DFT results

PBEsol gives Sn₂GaInSrBa₂ [P1] a formation energy per atom of -0.6 eV per atom.
r2SCAN+SOC predicts that PdTa [P4/mmm] has a formation energy per atom of -0.3 eV per atom.